Simulation summary

Compound; Space group; System; Functional; Remark; ΔE^f (q = -2, E_F = E_v, hydrostatic, ΔV/V_0 = -1.5%) [meV]; ΔE^f (q = -2, E_F = E_v, hydrostatic, ΔV/V_0 = +1.5%) [meV]; E_form(ε_biax = -2%) − E_form(ε_biax = 0), (001) plane, q = -2, E_F = E_V [meV]; E_form(ε_biax = +2%) − E_form(ε_biax = 0), (001) plane, q = -2, E_F = E_V [meV]; Strain-induced shift in formation energy for charge state q = -2 with E_F at the valence band maximum, uniaxial stress along [100], ε = -1% [meV]; Strain-induced shift in formation energy for charge state q = -2 with E_F at the valence band maximum, uniaxial stress along [100], ε = +1% [meV]
monoclinic ZrO2; P21/c; Mg on Zr's site next to Mg on Zr's site, in its lowest form at each charge; HSE06; not checked against measurements; -5; 50; 115; -101; 83; -76